wurtzite ZnO in P63mc, S on O's site next to Sn on Zn's site / DFT-HSE06 (remark: the host may rearrange around S_O(+2)) / E_bind for Fermi energy at the valence band edge (energy released on pairing): -0.11 eV
CsYCdSe3 in #63, Cd_{Y}, in the growth that favours it most / r²SCAN+rVV10 with HSE06 band edges / midgap formation energy: 0.10 eV